Computed values

crystal, symmetry, case, method, remark, result
Na2Ba4C12H7, P-3m1, (0001) surface, r2SCAN+rVV10, -, workfunction 1.6 eV
Li12Al13O26(011) slab, P1, -, DFT-r2SCAN, may be polar, surface energy 1.2 J m-2
Li4TaNb3O12(10-11) slab, R3, -, DFT-r2SCAN, -, surface energy 1.2 J m-2
Ni4Ga3Sb, R3, -, r2SCAN+rVV10, -, shear modulus 35 GPa; Young's modulus (Y) 98 GPa
GaAlSeS, P63mc, start: r²SCAN, GW (G0W0 from r2SCAN), -, calculated electronic band gap 2.7 eV
Cr5Se8, C2/m, -, DFT-r2SCAN, -, maximum magnetic moment on an individual atom 2.91 μB; saturation magnetisation μ_0M_s 0.55 T; Fermi-level spin polarization magnitude 96 %; energetic preference for ferromagnetism over the lowest-lying alternative ordering 19 meV per magnetic atom
CuBe2GaTe4, I-42m, (111) surface, r2SCAN+rVV10, may be polar, surface energy 0.7 J m-2
Nb2SiB2, Pmmn, (001) surface, DFT-r2SCAN, "on (001), next to Si", r²SCAN co-adsorption energy of adjacent H2O fragments -1.38 eV